Simulation summary

According to PBEsol on HSE06 geometries, Pt_{Zr} in m-zirconium oxide (charge +1, spin 1/2, about C1 symmetry, nucleus: O with 3 Zr at 2.05 to 2.19 Å, 2.79 Å from the atom with the most spin) has a ¹⁷O hyperfine coupling (A_xx + A_yy + A_zz)/3 of -3.14 MHz, a ¹⁷O anisotropic HFCC A_aniso (A∥ = A_iso + 2A_aniso) of -5.15 MHz, a ¹⁷O nuclear quadrupole coupling e²Qq/h of 0.72 MHz and a Voronoi atomic spin population ρ of 0.032 electrons.

According to DFT-HSE06, Ta_{i} in alpha-aluminium oxide (charge 0, spin 1/2, about C1 symmetry, nucleus: O with 3 Al at 1.83 to 1.93 Å and 1 Ta at 2.16 Å, 2.16 Å from the atom with the most spin) has a ¹⁷O hyperfine coupling (A_xx + A_yy + A_zz)/3 of -1.32 MHz, a ¹⁷O anisotropic HFCC A_aniso (A∥ = A_iso + 2A_aniso) of -4.62 MHz, a ¹⁷O nuclear quadrupole coupling e²Qq/h of -1.82 MHz, an asymmetry parameter of the electric-field-gradient (EFG) tensor of 0.24, a Voronoi atomic spin population ρ of 0.051 electrons and a p-orbital spin population in the atom's PAW sphere of 0.012 electrons.

At the DD-PBE0 on HSE06 geometries level, Zr on Hf's site next to interstitial N in monoclinic HfO2 [P21/c] (charge 0, spin 1/2, about C1 symmetry, nucleus: O with 1 Zr at 2.05 Å and 2 Hf at 2.06 to 2.10 Å, 3.67 Å from the atom with the most spin) (remark: this charge is never the stable one) shows a ¹⁷O hyperfine coupling (A_xx + A_yy + A_zz)/3 of -2.43 MHz, a ¹⁷O anisotropic HFCC A_aniso (A∥ = A_iso + 2A_aniso) of -1.62 MHz, a ¹⁷O nuclear quadrupole coupling e²Qq/h of -0.92 MHz and a Voronoi atomic spin population ρ of 0.009 electrons.

At the DFT-HSE06 level, the W_{Hf}-V_{O} associate in hafnium zirconate [No. 7] (polar orthorhombic phase, Hf and Zr in alternate (001) planes, charge +3, spin 1/2, on the O site with 2 Hf and 2 Zr at a mean 2.19 Å, about C1 symmetry, nucleus: O with 1 W at 1.98 Å and 2 Zr at 2.08 to 2.21 Å, 1.98 Å from the atom with the most spin) shows a ¹⁷O hyperfine coupling (A_xx + A_yy + A_zz)/3 of -2.59 MHz, a ¹⁷O anisotropic HFCC A_aniso (A∥ = A_iso + 2A_aniso) of -8.57 MHz, a Voronoi atomic spin population ρ of 0.061 electrons and a p-orbital spin population in the atom's PAW sphere of 0.027 electrons.